Simulation summary

orthorhombic germylpotassium in Pnma, temperature: 300 / Boltzmann equation in r2SCAN / mean width of the phonons, as a share of their frequency, at 300 K by the Boltzmann equation in r2SCAN: 9.72 %
orthorhombic RbZnAuTe2 in Pbcm, temperature: 300 / Boltzmann equation in r2SCAN / mean width of the phonons, as a share of their frequency, at 300 K by the Boltzmann equation in r2SCAN: 8.50 %